Crystal, Space group, System, Theory, Remark, Formation energy [eV per atom], lab value
La₅TiSe₄, "I4/m, No. 87", -, rMS-RPBEl, doubtful: it includes the strain energy of another functional's geometry, -1.36, -
Pt₇Pd, "Fm-3m, No. 225", -, LDA, doubtful: it includes the strain energy of another functional's geometry, 0.01, -
Au₅LaS₄, "P-1, No. 2", -, r2SCAN, -, -0.64, -
Ta2Sn3S3Se7, P3m1, -, r²SCAN+rVV10, -, -0.64, -
VPt₈, "I4/mmm, No. 139", -, rSCAN, doubtful: it includes the strain energy of another functional's geometry, -0.29, -
LaPt₂Zn₂, "P4/mmm, No. 123", -, HSE06, -, -0.94, -
MgScIn₆, "P4/mmm, No. 123", -, LAK, doubtful: it includes the strain energy of another functional's geometry, -0.14, -
SnMo₃S₂Se₆, "P3m1, No. 156", -, rev-vdW-DF2, -, -0.54, -
Pd5Cu3, P63/mcm, -, r2SCAN, -, 0.03, -
Mn₂Ti₂CSi₂, "I4/mmm, No. 139", -, r2SCAN, doubtful, -0.49, -
Ta₂CoB₂, "Immm, No. 71", -, mBEEF, doubtful: it includes the strain energy of another functional's geometry, -0.61, -
NaRhBr₆, "R-3, No. 148", -, SevenNet-l3i5 (machine-learned potential), -, -0.59, -
Ce2Au2O2TeS, Imma, -, SOGGA, -, -1.75, -
CoRh₄, "I4/m, No. 87", -, HSE06, -, -0.10, -
Pd₂BiTe, "P-6m2, No. 187", -, MS-PBEl, doubtful: it includes the strain energy of another functional's geometry, -0.39, -
Y₄CuZnGa₂, "R-3m, No. 166", -, r2SCAN, -, -0.52, -
Ti3Co2Cu, P-3m1, -, LDA, doubtful: it includes the strain energy of another functional's geometry, -0.26, -
La₂NdAg, "I4/mmm, No. 139", -, PET-OMat-S (machine-learned potential), -, -0.13, -
Pd₆Au₅In, "P2/m, No. 10", -, r2SCAN, -, -0.25, -
RbCoGaF6, P-31m, -, r2SCAN, -, -2.59, -
ScAu₄Sn, "F-43m, No. 216", -, PBEsol, -, -0.29, -
Pb₄GeS₂Se₃, "R-3m, No. 166", -, PET-OMat-S (machine-learned potential), -, -0.48, -
HfCuCd, "P-62m, No. 189", -, SevenNet-0 (machine-learned potential), doubtful: it relaxed to a cell whose proportions differ from the given one's by over 8%, -0.07, -
ordered Ba₀.₂₅Ca₀.₇₅O₃, "C2, No. 5", -, PBEsol, -, -1.52, -
Cu₄Ag₅, "I4/mmm, No. 139", -, PBEsol, -, 0.09, -
TiMoCo₃Al₃, "P-4m2, No. 115", -, HSE06, doubtful: it includes the strain energy of another functional's geometry, -0.08, -
CuO, "P4/nmm, No. 129", -, LDA, doubtful: it includes the strain energy of another functional's geometry, -0.57, CuO (C2/c): formation enthalpy = -38.5 kcal/mol (291 K)
In4Se5S3, Cm, Cm order with 52% unlike pairs, r²SCAN+D3(BJ), -, -0.56, -
CuBSeS, P-4, -, WC, doubtful: it includes the strain energy of another functional's geometry, -0.26, -
MnFe3Se4, P-42m, -, r2SCAN, doubtful, -0.44, -
Au₂Al₂GeO₆, "C2/m, No. 12", -, SevenNet-l3i5 (machine-learned potential), -, -1.78, -
HgZnSSe, P2/m, -, PBEsol, -, -0.23, -